Simulation summary

KLi2SbS4 [I-42m]
functional: r²SCAN+D3(BJ)
effective mass of electrons: 0.67 mₑ

ScRhPt2 [P4/mmm, No. 123], +1% strain applied along the [100] axis
functional: HISS
remark: without LO-TO splitting
maximum zone-center phonon frequency (no LO-TO splitting): 251 cm-1

PbB2GeO6 [R-3]
functional: MACE-MPA-0 (machine-learned potential)
K_0: 120 GPa

InGaO2 [C2/c, No. 15]
functional: r2SCAN
E_form: -1.44 eV per atom

CaMnSe2O8 [C2/m, No. 12]
functional: PBEsol
remark: without LO-TO splitting
maximum zone-center phonon frequency (no LO-TO splitting): 905 cm-1

SrRuNi [Imma]
functional: HISS
electronic DOS in a window of about ±0.2 eV centered on the Fermi energy: 0.556 states/eV per atom

LaMoN3 [Ama2, No. 40], lattice parameters set to YMoN3 values
functional: r2SCAN
remark: without LO-TO splitting
maximum zone-center phonon frequency (no LO-TO splitting): 967 cm-1

ScInAlN3 [P3m1], +2% biaxial strain in the (0001) plane
functional: QSGW
calculated energy band gap: 3.44 eV